Computed values

compound & symmetry & system & theory & remark & result \\
\hline
KNaTiF$_{6}$ (potassium sodium titanium fluoride) & P312 & +1% biaxial strain in the (10-10) plane & evGW0@r²SCAN & - & computed E$_{g}$ (direct) 11.12 eV \\
InGa$_{3}$PSb$_{3}$ & P3m1 & +1% uniaxial strain along [0001] & HSE12+SOC & - & computed E$_{g}$ (direct) 0.261 eV; ΔE vs. the undeformed cell 1.047 meV atom⁻¹; uniaxial tensile stress (negative in compression) 1.187 GPa \\
KBa$_{2}$BiO$_{5}$ (potassium barium bismuth oxide) & Immm & -3% biaxial strain in the (010) plane, other dimensions held & DFT (r2SCAN) & - & computed E$_{g}$ (direct) 2.426 eV \\
Cu$_{2}$HgSnSe$_{3}$Te & Cm & -0.5% biaxial strain in the (010) plane & HISS+SOC & doubtful & computed E$_{g}$ (direct) 0.490 eV \\
NaLa2TaS4O2 & P1 & - & r²SCAN+D3(BJ)-ATM & - & computed E$_{g}$ (direct) 1.899 eV \\
InGa$_{3}$P$_{4}$ (indium gallium phosphide) & R3m & - & hybrid DFT (HSE06) & - & computed E$_{g}$ (direct) 1.928 eV \\
GaAl$_{2}$P$_{2}$N & Imm2 & - & WC & - & computed E$_{g}$ (direct) 0.823 eV \\
GaAl4As5 & I-4m2 & - & hybrid DFT (HSE06) & - & computed E$_{g}$ (direct) 2.152 eV \\
GaAlAs$_{2}$ (gallium aluminum arsenide) & P2/m & on the lattice of GaAlP2 & TASK & - & computed E$_{g}$ (direct) 0.516 eV \\
GaAl$_{2}$BP$_{4}$ & R3m & on the lattice of GaAl2BAs4 & HSE12 & - & computed E$_{g}$ (direct) 1.659 eV \\
Si$_{2}$Sb$_{2}$TeSe$_{5}$ & P1 & at 2 GPa & M06-SX & - & computed E$_{g}$ (direct) 1.086 eV \\
Rb$_{3}$NbSeTe$_{3}$ & R3m & +2.4% biaxial strain in the (0001) plane, other dimensions held & GW (G₀W₀@r²SCAN) & - & computed E$_{g}$ (direct) 2.746 eV \\
CaMgSn intermetallic & F$\bar{4}$3m & - & DFT (PBEsol) & - & computed E$_{g}$ (direct) 1.237 eV \\
Cd$_{4}$HgSSe$_{4}$ & R3m & +0.8% biaxial strain in the (0001) plane & DFT (PBEsol) & doubtful: the gap is so narrow that the bands may be crossed or inverted & computed E$_{g}$ (direct) 0.037 eV \\
ZnCdSn$_{3}$O$_{8}$ (zinc cadmium tin oxide) & Cm & - & hybrid DFT (HSE06) & - & computed E$_{g}$ (direct) 2.988 eV \\
γ-P3N5 & Imm2 & -3% uniaxial strain along [100], other dimensions held & DD-r²SCANH & - & computed E$_{g}$ (direct) 5.558 eV \\